Calculated properties

When Sr5Nb4O15 (space group #164) is calculated with r2SCAN (remark: has imaginary modes), the electronic dielectric constant is 4.50, the optical index n is 2.12, the birefringence δ is 0.119, the reflectivity below the band gap is 0.129, the electronic polarizability αe is 41.1 Å³ per formula unit and the highest longitudinal-optic (LO) polar mode frequency is 877 cm^-1.
We ran r2SCAN on chondrodite Mg5Si2O8F2 and found that its percentage lattice strain Δa/a at 1% volume dilatation is 0.37, its percentage b-axis strain at 1% volumetric strain is 0.25 and its relative change in cell parameter c (%) for a relative volume change of 1% is 0.39.